| Crystal | Space group | Method | Elastic constant C44 [GPa] | Poisson's ratio (Hill average) | Longitudinal speed of sound in a polycrystal [km/s] | Transverse speed of sound in a polycrystal [km/s] | Elastic Debye temperature [K] |
|---|---|---|---|---|---|---|---|
| trigonal V2W4C3N3 | P3m1 | PET-OMat-S (machine-learned potential) | 171.8 | 0.250 | 7.030 | 4.057 | 621.9 |